| formula | symmetry | method | lowest optical phonon at the zone centre (negative if imaginary) [cm⁻¹] | mean electronic relative permittivity | long-wavelength refractive index (mean over directions) |
|---|---|---|---|---|---|
| orthorhombic PbCd$_3$Se$_3$Te | Pmm2 | r²SCAN | 22.01 | 6.802 | 2.608 |